Simulation summary

| Compound | Space group | System | Method | Remark | Vacuum work function [eV] |
|---|---|---|---|---|---|
| Mg2Zn2Al | P4/mbm | (100) surface, 9.9 Å film | DFT (LDA) | - | 3.8 |
| (11-20)-oriented Sc2TeSe surface | P6_3/mmc | 5.8 Å thick layer | hybrid DFT (HSE06) | - | 3.1 |
| (0 1 0)-oriented Ca4AuSnN2 surface | Amm2 | 7.0 Å thick layer | DFT (r2SCAN) | - | 2.8 |
| Au2Ag3 | Fdd2 | (100) surface, 9.7 Å film | DFT (LDA) | - | 5.2 |
| (0 0 1)-oriented ZrTa8Nb2 surface | C2/m | 14.3 Å thick layer | DFT-PBEsol | - | 3.9 |
| HgPo | P3121 | (10-10) surface, 9.3 Å film | DFT-PBEsol | - | 4.6 |
| (10-11)-oriented La4Zn2In surface | R-3m | 8.9 Å thick layer | WC | - | 2.1 |
| (10-10)-oriented TaFeGe surface | P-62m | 10.7 Å thick layer | DFT-PBEsol | - | 4.3 |
| Zr6C5O | C2/m | (010) surface, 9.9 Å film | hybrid DFT (HSE06) | - | 3.4 |
| FeCo4Pt | - | (10-10) surface slab, ≈10 Å thick, Co → Ni substitution at the outermost Co sites | DFT-PBEsol | - | 4.5 |
| TmCo2B2C | I4/mmm | (100) surface, 6.9 Å film | DFT-PBEsol | - | 4.3 |
| (1 1 0)-oriented SrAg2Al2 surface | P4/nmm | 8.8 Å thick layer | DFT-PBEsol | - | 3.7 |
| marcasite-type NiSe2 | Pnnm | (100) surface, 12.1 Å film | hybrid DFT (HSE06) | - | 5.1 |
| (11-20)-oriented BaLaNi2As2 surface | P-3m1 | 6.2 Å thick layer | HSEsol | - | 3.4 |
| (1 0 0)-oriented ZrPt2Si2 surface | P4/nmm | 3.9 Å thick layer | optPBE-vdW | - | 4.3 |
| (1 0 0)-oriented VSiSb surface | P4/nmm | 7.0 Å thick layer | DFT-PBEsol | - | 4.5 |
| (0 0 1)-oriented Cr3Co surface | Cmcm | 4.0 Å thick layer | DFT (r2SCAN) | doubtful | 4.6 |
| (1 1 0)-oriented MgNiN surface | P4/mmm | 13.2 Å thick layer | DFT (r2SCAN) | doubtful | 4.1 |
| (11-20)-oriented LaRuCo2 surface | R3m | 8.3 Å thick layer | hybrid DFT (HSE06) | - | 3.3 |
| (0 0 1)-oriented Au4Cu4Ge surface | I4/mmm | 5.7 Å thick layer | DFT-PBEsol | - | 4.7 |
| MoReSe4 | Pmmn | sheet, 2 layers | HSE06+D3(BJ) | - | 4.3 |
| (1 0 0)-oriented LaCuNiGe2 surface | I-4m2 | 8.3 Å thick layer | WC | - | 3.6 |
| ZnSnSbBi | - | (11-20) surface slab, roughly 9 angstroms thick, using the ordered phase's crystallographic axes | BEEF-vdW | - | 4.5 |
| (0 0 1)-oriented Ta6RhPt5 surface | Immm | 11.8 Å thick layer | r2SCAN+SOC | - | 4.5 |
| (1 0 0)-oriented U2Ni2Sn surface | P4/mbm | 6.7 Å thick layer | hybrid DFT (HSE06) | - | 3.4 |
| SrMgSn | Pnma | (010) surface, 4.9 Å film | r2SCAN+rVV10 | - | 2.9 |
| SrLa2Sn2 | P4/mbm | (100) surface, 9.0 Å film | SG4 | - | 2.6 |
| (1 0 1)-oriented Ba2La4As3N2 surface | I4/mmm | 9.5 Å thick layer | HISS | - | 2.3 |
| (11-20)-oriented TiCuAl2 surface | R-3m | 4.2 Å thick layer | DFT-PBEsol | - | 4.1 |
| (1 1 0)-oriented Mg3PtAu2 surface | P4/mmm | 6.7 Å thick layer | hybrid DFT (HSE06) | - | 4.1 |
| Y4Ga2N | I4/mmm | (001) surface, 22.3 Å film | DFT-PBEsol | - | 2.8 |
| Ta5Au | Cmmm | (100) surface, 3.4 Å film | HISS | - | 3.7 |